First-principles data

compound; system; functional; remark; result
amorphous SiO2 with 4.1 OH per nm²; etch step (*O)3SiF + HF(g) + H2O(g) → (*O)2SiF2 + *OH + H2O(g) (HF breaking the Si-O back bond, with H2O as the proton's relay), at a site where one Si atom starts bonded to F at 1.58, O at 1.60, O at 1.61, O at 1.63 Å, 1.45 nm² cell; r2SCAN+rVV10; "one patch of a glass that a learned potential made; one site of one small amorphous model; the reference surface relaxed to a lower form; the surface is metastable, as it has a lower form"; "new Si–F bond length in the product 1.58 Å; new O–H bond length in the product 0.97 Å"
dimerized Si(100)-(2×1) with one terminal Si-H bond per dimer atom; "etch step (*Si)2(*SiH)SiH + F2(g) → (*Si)(*SiH)SiHF + *SiF (F2 breaking the Si-Si back bond; biaxially strained by +2%), 1.23 nm² supercell"; r2SCAN+rVV10; -; "length of the new Si-F bond in the product (shorter of two) 1.60 Å; length of the new Si-F bond in the product (longer of two) 1.63 Å"